First-principles data

* quartz (SiO2) (P3221, no. 154), Hf–vacancy defect pair (Hf_{Si}–Vac_{O}), net magnetization 0 μB (q = +2), 1 μB (q = +1), metastable geometry for q = +2: DFT-HSE06 (remark: one charge is never the lowest (negative U); one vibration describes it poorly; such values missed their lab check) Huang Rhys factor (charge +2, from the geometry of charge +1) 75, effective phonon energy (charge +2, along the +2/+1 configuration coordinate) 47 meV, Huang Rhys factor (charge +1, from the geometry of charge +2) 57, effective phonon energy (charge +1, along the +2/+1 configuration coordinate) 27 meV, emission width at 0 K (electron capture at charge +2) 0.49 eV
* InGaZnO4 (P2/m), N on O's site next to a vacancy of O, with its cations ordered, on the O site with 2 Ga + 2 Zn neighbours at a mean 2.03 Å and the O site with 3 In + 1 Zn neighbours at a mean 2.12 Å, net spin 0 μB at charge +3 and 1 μB at charge +2: DD-r²SCAN (remark: one charge is never the lowest (negative U); a lower electronic state was found; the pair isn't bound at some charges; one vibration describes it poorly; from an extrapolated curve; such values missed their lab check) Huang Rhys factor (charge +2, from the geometry of charge +3) 150
* Si2N2O (Cmc21), interstitial H, net spin 0 μB at charge +1 and 1 μB at charge 0: HISS (remark: a lower electronic state was found; one charge is never the lowest (negative U); one vibration describes it poorly; from an extrapolated curve; such values missed their lab check) Huang Rhys factor (charge 0, from the geometry of charge +1) 52
* β-Si3N4 (P63/m), P on Si's site next to interstitial H, net spin 0 μB at charge +2 and 1 μB at charge +1, in a metastable form at charge +2: DFT-HSE06 (remark: a lower electronic state was found; it has rearranged away from the named sites; one charge is never the lowest (negative U); the pair isn't bound at some charges; one vibration describes it poorly; from an extrapolated curve; such values missed their lab check) Huang Rhys factor (charge +1, from the geometry of charge +2) 40
* monoclinic HfO2 (P21/c), Ru on Hf's site, net spin 0 μB at charge -2 and 1 μB at charge -3: DFT-HSE06 (remark: a lower electronic state was found; one charge is never the lowest (negative U); one vibration describes it poorly; such values missed their lab check) Huang Rhys factor (charge -2, from the geometry of charge -3) 89, effective phonon energy (charge -2, along the -2/-3 configuration coordinate) 27 meV, effective phonon energy (charge -3, along the -2/-3 configuration coordinate) 22 meV
* Si, interstitial Ge atom, net magnetization 1 μB (q = +1), 0 μB (q = 0), metastable geometry for q = 0: DD-r²SCAN (remark: one charge is never the lowest (negative U); one vibration describes it poorly; from an extrapolated curve; such values missed their lab check) Huang Rhys factor (charge 0, from the geometry of charge +1) 27
* alpha-Al2O3 (R-3c, no. 167), Se incorporated on the O sublattice, total magnetization (μB): 0 for q = +6, 1 for q = +5: HISS (remark: it has rearranged away from the named sites; an unsure charge correction; one vibration describes it poorly; such values missed their lab check) Huang Rhys factor (charge +6, from the geometry of charge +5) 26, effective phonon energy (charge +6, along the +6/+5 configuration coordinate) 51 meV, Huang Rhys factor (charge +5, from the geometry of charge +6) 71, effective phonon energy (charge +5, along the +6/+5 configuration coordinate) 40 meV, emission width at 0 K (electron capture at charge +6) 0.74 eV
* c-In2O3, S incorporated on the O sublattice, total magnetization (μB): 0 for q = +6, 1 for q = +5: DD-r²SCAN (remark: it has rearranged away from the named sites; the same atoms are lower as another defect; a lower electronic state was found; one charge is never the lowest (negative U); an unsure charge correction; one vibration describes it poorly; from an extrapolated curve; such values missed their lab check) Huang Rhys factor (charge +5, from the geometry of charge +6) 83
* monoclinic Ga2O3, C incorporated on the O sublattice, at the O site with 3 Ga neighbors (average distance 1.87 Å), spin moment 0 μB in the 0 charge state and 1 μB in the -1 charge state: DD-r²SCAN (remark: one vibration describes it poorly; from an extrapolated curve; such values missed their lab check) Huang Rhys factor (charge -1, from the geometry of charge 0) 86
* ZrHfO4 (Pc, no. 7), Zr vacancy defect, total magnetization (μB): 0 for q = 0, 1 for q = -1: DFT-HSE06 (remark: the same atoms are lower as another defect; a lower electronic state was found; one vibration describes it poorly; such values missed their lab check) Huang Rhys factor (charge 0, from the geometry of charge -1) 29, effective phonon energy (charge 0, along the 0/-1 configuration coordinate) 83 meV, effective phonon energy (charge -1, along the 0/-1 configuration coordinate) 32 meV
* 4H-SiC (P63mc), vacancy of C next to a vacancy of C, on the hexagonal site of C and the quasi-cubic site of C, net spin 1 μB at charge +3 and 0 μB at charge +2: DFT-HSE06 (remark: the pair isn't bound at some charges; one vibration describes it poorly; such values missed their lab check) Huang Rhys factor (charge +3, from the geometry of charge +2) 24, effective phonon energy (charge +3, along the +3/+2 configuration coordinate) 23 meV, Huang Rhys factor (charge +2, from the geometry of charge +3) 13, effective phonon energy (charge +2, along the +3/+2 configuration coordinate) 42 meV